Calculated properties

HSE06 on r2SCAN+rVV10 geometries predicts that a free-standing HfO2 slab (parent phase: antipolar orthorhombic Pbca, orientation: (100), cation layers: 6) (indexed with a = 10.0 Å, b = 5.2 Å, c = 5.0 Å, clean slab biaxially strained by -1.5%) (remark: not checked against measurements; the k-mesh can miss a band edge) has an ionisation energy (face with the higher vacuum level) of 8.30 eV, an ionisation energy (face with the lower vacuum level) of 7.95 eV, an electron affinity (face with the higher vacuum level) of 3.07 eV, an electron affinity (face with the lower vacuum level) of 2.72 eV and a calculated band gap (counting any surface states) of 5.23 eV. one-shot HSE06 on r2SCAN+rVV10 orbitals and geometries predicts that a slab model of the orthorhombic Pca21 Hf0.5Zr0.5O2 (110) surface (free-standing, 8 cation layers) (c is the polar axis, cation planes alternate between Hf and Zr, 1×2 surface unit cell, nothing adsorbed) (remark: this method missed its lab check; the k-mesh can miss a band edge) has an ionisation energy (from the bulk band edge, mean of both faces) of 6.91 eV. r2SCAN+rVV10 gives a free-standing ZrO2 slab (parent phase: antipolar orthorhombic Pbca, orientation: (001), cation layers: 6) (indexed with a = 10.1 Å, b = 5.3 Å, c = 5.1 Å, clean slab biaxially strained by +3%) (remark: the same calculation in HSE06 missed its lab check; the k-mesh can miss a band edge) an ionisation energy (from the bulk band edge, mean of both faces) of 8.09 eV.